DFT results

substitutional Sn on the W site with an adjacent H adatom in freestanding single-layer 2H-WSe2
functional: hybrid DFT (HSE06)
remark: the same atoms are lower as another defect; such sites, shapes and spins missed their lab check
distance from Sn to the nearest Se atom, charge state q = +1: 2.56 Å
Bader charge of Sn for the defect in charge state +1: 1.18 e
distance from H to the nearest Se atom, charge state q = +1: 1.48 Å
vertical distance of H above the outermost atomic plane, charge +1: 1.22 Å
Bader charge of H for the defect in charge state +1: -0.06 e
spin magnetic moment per supercell, charge state 0: 1 Bohr magnetons